- monoclinic HfO2 in P21/c, interstitial Ni, charge 0, atom: Ni with 4 O at 1.87 to 2.31 Å and 5 Hf at 2.59 to 2.75 Å, part of the defect: HSE06 ΔSCF on r2SCAN geometries (remark: such values missed their lab check, which had only other elements) Ni 2p core-level binding energy shift relative to interstitial Ni in charge state +2 -5.31 eV